A substitutional Cu impurity at the Cd site in zinc blende CdS (Δμ_i = 0 for all elements, relative to the elemental phases) was studied in r²SCAN with HSE06 band edges + a polaron self-interaction correction (remark: not checked against measurements), where its formation energy with Fermi level in mid gap equals 1.52 eV and its most stable charge with Fermi level in mid gap equals 0.00 e. Within r²SCAN with HSE06 band edges, a substitutional Sn impurity at the In site in bixbyite In₂O₃ in Ia3̄, #206 (Wyckoff site 8a, coordination number 6 with O ligands, mean distance 2.18 Å, each chemical potential equal to the energy per atom of the pure element) (remark: not checked against measurements) is found to have a formation energy with Fermi level in mid gap of -1.37 eV and a most stable charge with Fermi level in mid gap of 1 e.